According to LDA on r2SCAN+rVV10 geometries, a free-standing (001) film of 2 cation layers cut from polar orthorhombic (Pca21) HfO2 (polar axis c, with 2 H2O taken up on each face per 26 Å² cell, faces named by its polarization as cut) (remark: not checked against measurements; the film left that phase as it relaxed, and what it became depends on the search) has a surface excess energy per unit area relative to the parent crystal and gaseous H₂O at 0 K, averaged over both sides of -0.587 J/m2 and a total energy referenced to the bulk monoclinic (P21/c) crystal and isolated H₂O molecules at T = 0 K of -431.5 meV per cation.
At the HSE06 on r2SCAN+rVV10 geometries level, a freestanding (001)-oriented Hf₀.₅Zr₀.₅O₂ thin film 6 cation layers thick, cut from the ferroelectric orthorhombic Pca2_1 phase (c is the polar axis, cation planes alternate between Hf and Zr, top and bottom surfaces each gain 2 HCl per cell (26 Å²), face names follow the as-cut polarization) (remark: not checked against measurements; the film left that phase as it relaxed, and what it became depends on the search) shows a surface excess energy per unit area relative to the parent crystal and gaseous HCl at 0 K, averaged over both sides of -0.071 J/m2 and a total energy referenced to the bulk monoclinic (P21/c) crystal and isolated HCl molecules at T = 0 K of 47.6 meV per cation.